Computed values

Compound & Case & Method & Remark & Result \\
\hline
Al$_2$O$_3$ glass & reaction Al-O + HBr → Al-Br + H-O of one molecule with one Al-O bond, at one 1.79 Å bond picked as typical, with the attacked Al bonded to 4 O, and the leaving O to 3 Al at angles of 125° and 134° to the bond, in the product & r²SCAN+rVV10 & a learned potential made the glass; other bonds change too; the molecule falls apart with no barrier & Al···O separation of the attacked centre and the leaving atom 2.50 Å; Al(attacked)–Br(molecule) distance 2.36 Å; distance between the attacking molecule's bromine and the transferring hydrogen 2.49 Å; separation between the departing oxygen and the hydrogen being transferred 0.98 Å \\
HfAl$_2$O$_5$ glass & reaction Al-O + HF → Al-F + H-O of one molecule with one Al-O bond, at one 1.8 Å bond picked for a low transition state, with the attacked Al bonded to 4 O, and the leaving O to 3 Al at angles of 120° and 131° to the bond, in the product & r²SCAN+rVV10 & a learned potential made the glass; other bonds change too; the molecule falls apart with no barrier & Al···O separation of the attacked centre and the leaving atom 3.07 Å; Al(attacked)–F(molecule) distance 1.92 Å; distance between the attacking molecule's fluorine and the transferring hydrogen 2.34 Å; separation between the departing oxygen and the hydrogen being transferred 0.99 Å \\
amorphous Zr2Al2O7 & reaction Al-O + NH3 → Al-NH2 + H-O of one molecule with one Al-O bond, at one 1.83 Å bond picked for a low transition state, with the attacked Al bonded to 5 O, and the leaving O to 2 Al and 1 Zr at angles of 111° and 127° to the bond, in the product & r²SCAN+rVV10 & a learned potential made the glass; other bonds change too; the attacked bond doesn't fully break & Al···O separation of the attacked centre and the leaving atom 2.00 Å; Al(attacked)–N(molecule) distance 2.10 Å; distance between the attacking molecule's nitrogen and the transferring hydrogen 3.60 Å; separation between the departing oxygen and the hydrogen being transferred 0.98 Å \\